## AgCuAs2S2 (Pmn21)
PET-OMAD-S (machine-learned potential) results
V/N: 21 Å³ per atom

## LiGaTe2 (R3m)
DFT-PBEsol results
remark: doubtful
density of electronic states g(E) within roughly 0.2 eV on either side of the Fermi level: 0.051 states/eV per atom

## (010) CN2Ti2V surface (Immm, #71), 8.3 Å thin film
PET-OMat-S (machine-learned potential) results
γ_surf: 1.1 J m-2

## AuCs2CuO2 (C2/m, #12)
DFT-PBEsol results
shortest interatomic distance: 1.810 Å